Simulation summary

r2SCAN run on La3As2Se (#71) finished: crystallographic density Dx = 6.092 g/cm3, mean nearest-neighbor separation = 3.059 angstrom, length of lattice vector a = 4.361 angstrom, b-axis lattice constant = 6.163 angstrom, unit-cell parameter c = 13.09 angstrom, mean distance between the selenium site and the 6 closest atoms = 3.115 angstrom
HSE06 run on Cs2MgPbSeS3 (Cm) finished: crystallographic density Dx = 4.360 g/cm3, mean nearest-neighbor separation = 2.771 angstrom, length of lattice vector a = 6.997 angstrom, b-axis lattice constant = 12.30 angstrom, unit-cell parameter c = 6.894 angstrom, β (conventional cell) = 120.3 °
r2SCAN run on NbRhPtZn (#119) finished: crystallographic density Dx = 12.72 g/cm3, mean nearest-neighbor separation = 2.738 angstrom, length of lattice vector a = 3.978 angstrom, unit-cell parameter c = 7.528 angstrom, mean distance between the zinc site and the 12 closest atoms = 2.763 angstrom
r2SCAN run on ScGa6AlN8 (P-42m) finished: crystallographic density Dx = 5.385 g/cm3, mean nearest-neighbor separation = 1.942 angstrom, length of lattice vector a = 4.526 angstrom, unit-cell parameter c = 9.066 angstrom, mean distance between the scandium site and the 4 closest atoms = 2.063 angstrom